| Compound | Space group | System | Theory | Remark | Theoretical energy band gap [eV] | expt. |
|---|---|---|---|---|---|---|
| Rb2PbF2I4 | I4/mmm | on the lattice of Cs2PbF2I4 | DFT (LDA) | - | 0.36 | - |
| ZnAl2O4 | Cmcm | - | DFT-r2SCAN | - | 4.34 | - |
| InAl5As5Sb | Cm | +0.8% uniaxial strain along [010] | B1WC | - | 1.75 | - |
| Cr3Si-type Nb3Al | - | at 4.5 GPa | WC | - | 0.00 | Nb3Al (Pm-3n) at ambient pressure: band gap 0 eV (a metal, no gap) |
| C14H14B2N2O12Pt | P-1 | at 6 GPa | DFT (LDA) | - | 0.91 | - |
| Ti5Al11 | P4mm | +3.6% uniaxial strain along [110], other dimensions held | HSEsol | - | 0.00 | - |
| HfZrTi2O8 | P422 | - | TM | - | 3.10 | - |
| Mg4TaNbO9 | P3c1 | - | DD-r²SCANH | - | 6.60 | - |
| SrRhAs | P213 | - | rMS-RPBEl | - | 0.00 | - |
| C18H10S4 | P-1 | at 8 GPa | HSE06+D3 | doubtful: the cell isn't fully relaxed | 1.09 | - |
| Ba2MnIn2O6 | R-3m | - | DFT-PBEsol | - | 0.18 | - |
| Y2As | P4/nmm | - | DFT-HSE06 | - | 0.00 | - |
| Au2InAsSe4 | I-4 | on the lattice of Au2GaAsSe4 | DFT-HSE06 | - | 0.86 | - |
| BeZnSnGeP4 | Aem2 | - | HSEsol | - | 1.13 | - |
| Sc2Te3 | Fddd | +1.5% biaxial strain in the (100) plane | DFT-HSE06 | - | 0.72 | - |
| Ru3Ni7 | C2/m | on the lattice of Fe3Ni7 | DFT-HSE06 | - | 0.00 | - |
| MgMnCo2 | R-3m | - | PBEsol+DMFT | - | 0.00 | - |
| SnGeSTe | Pm | +3% uniaxial strain along [010], other dimensions held | r²SCAN0 | - | 1.68 | - |
| MgCdCl2 | P63/mmc | - | optB86b-vdW | - | 0.17 | - |
| MgHfN2 | P3m1 | - | GLLB-SC | - | 4.30 | - |
| RbK4CuSb2 | R-3m | - | rSCAN | - | 1.19 | - |
| C4Cl4S3 | P-1 | - | HSE06+D3(BJ) | - | 3.04 | - |
| CaPdP | P63/mmc | - | DFT-PBEsol | - | 0.00 | - |
| Pb4SnS3Se2 | I4/mmm | +1.2% biaxial strain in the (110) plane | DFT-r2SCAN | - | 0.43 | - |